First-principles data

Q: What does r2SCAN give for Sn7Ge9 (P3m1)?
A: The formation energy is 0.1 eV per atom.

Q: What does HSE06 give for ZrVSe2Te2 (P3m1) (remark: doubtful: it includes the strain energy of another functional's geometry)?
A: The formation energy is -1.0 eV per atom.

Q: What does LDA give for Rh2PtSn (P4/mmm) (remark: doubtful: it includes the strain energy of another functional's geometry)?
A: The formation energy is -0.3 eV per atom.

Task: estimate the HSE06 result for HgTlAlSeTe3 (P1).
Answer: formation energy -0.4 eV per atom

Q: What does rMS-RPBEl give for K2PBr5 (C2)?
A: The formation energy is -1.0 eV per atom.

Q: What does SOGGA11 give for LaAg2Si2 (I4/mmm)?
A: The formation energy is -0.5 eV per atom.

Task: estimate the mBEEF result for Sn5Ge3Si2 (R3m) (remark: doubtful: it includes the strain energy of another functional's geometry).
Answer: formation energy 0.2 eV per atom

Task: estimate the optB88-vdW result for Ga3PAsSb (Imm2).
Answer: formation energy -0.3 eV per atom

Q: What does HSE06 give for SrTiF5 (C2/c)?
A: The formation energy is -3.9 eV per atom.

Task: estimate the r2SCAN result for Ni6AlSi (P4/mmm).
Answer: formation energy -0.4 eV per atom

Task: estimate the AM05 result for BaPb2O3 (Immm).
Answer: formation energy -1.6 eV per atom

Q: What does RPA@r2SCAN give for BaPt2Sn2 (I4/mmm)?
A: The formation energy is -0.7 eV per atom.